Calculated properties

formula; case; theory; remark; result
N on O's site near the interface of amorphous SiO2 on β-Ga2O3(-201); 3.1 Å on the β-Ga₂O₃ side of interface 1; HSE06 hybrid DFT; "one site in one model; this method missed its lab check"; "transition level above valence band of β-Ga2O3 (+1/0) 1.39 eV; transition level above valence band of β-Ga2O3 (0/-1) 1.58 eV"
O_i near a-Al₂O₃ on β-Ga₂O₃(2̄01); 0.7 Å into the β-Ga2O3 from interface 1, bonded to 1 Al + 1 Ga + 1 O at charge +1, bonded to 3 Al at charge -2; HSE06 hybrid DFT; "one site in one model; a metastable level; the defect moves or rebonds away from this site; its depth differs with its charge; this method missed its lab check"; "transition level above valence band of β-Ga2O3 (0/-1) 3.31 eV; transition level below conduction band of β-Ga2O3 (0/-1) 0.88 eV; transition level above valence band of amorphous Al2O3 (0/-1) 2.63 eV; transition level below conduction band of amorphous Al2O3 (0/-1) 2.81 eV; transition level above valence band of β-Ga2O3 (-1/-2) 2.85 eV; transition level below conduction band of β-Ga2O3 (-1/-2) 1.34 eV"